Computed values

With PBE+D3(BJ), we obtain for a nanosheet of 3R-tungsten disulfide in R3m (layer number N = 1) a mh* (harmonic average over directions) of 0.417 m_0.

With PBE+D3, we obtain for LiCuS in P42/mmc a mh* (harmonic average over directions) of 0.301 m_0.

Calculations on BaSrO2 in P4/mmm with DFT (PBE) yield a mh* (harmonic average over directions) of 0.937 m_0 and a largest normal-mode wavenumber at the simulation cell's Brillouin-zone center of 277.9 cm^-1.

Calculations on Sb2SeSTe in P2/m with DFT (LDA) yield a mh* (harmonic average over directions) of 0.171 m_0, a Voigt–Reuss–Hill shear modulus of 28.97 GPa, an E_Hill of 72.01 GPa, a largest normal-mode wavenumber at the simulation cell's Brillouin-zone center of 232.9 cm^-1 and a Voigt-Reuss-Hill Poisson ratio ν_VRH of 0.243.